First-principles data

According to r2SCAN+rVV10, a freestanding (010)-oriented nonpolar Pbcn ZrO2 thin film with a thickness of 8 cation layers (pristine surface, indexed using lattice parameters 5.0, 5.6 and 5.2 Å) (remark: the same calculation in HSE06 missed its lab check; the Pbcn crystal isn't quite a minimum; it may have no barrier to the lower form; only metastable; the k-mesh can miss a band edge) has an ionisation energy from the bulk band edge (mean of both faces) of 5.16 eV.

At the one-shot HSE06 on r2SCAN+rVV10 orbitals and geometries level, a free-standing (101) slab of polar orthorhombic (Pca21) Hf0.5Zr0.5O2 with 8 cation layers (polarization along the c axis, alternating Hf/Zr layers, coverage of 1 NH3 per 37 Å² on each surface) (remark: not checked against measurements; it may have no barrier to the lower form; sensitive to the arrangement of H; only metastable; the k-mesh can miss a band edge) shows an ionization energy at the positive polar face of 4.68 eV, an ionisation energy I of the surface with negative bound charge of 6.57 eV, an electron affinity (EA) on the face with positive polarisation charge of 1.04 eV, a χ (P⁻ surface) of 2.92 eV and a computed bandgap energy (counting any surface states) of 3.65 eV.

According to one-shot HSE06 on r2SCAN+rVV10 orbitals and geometries, an antipolar Pbca HfO2 (001) slab in vacuum (6 cation layers) (indexed on a 10.0 × 5.2 × 5.0 Å cell, bare, doped with 2 N for O and 1 O vacancy per 52 Å² cell, dopants in the outermost cation layer) (remark: not checked against measurements; the k-mesh can miss a band edge) has a vacuum level on the side nearer the dopants minus the valence band edge energy of 6.43 eV, a VBM depth below the far-side vacuum level of 7.49 eV, a χ (dopant-side surface) of 2.06 eV, an electron affinity (E_vac − EC), far face of 3.13 eV and a computed bandgap energy (counting any surface states) of 4.36 eV.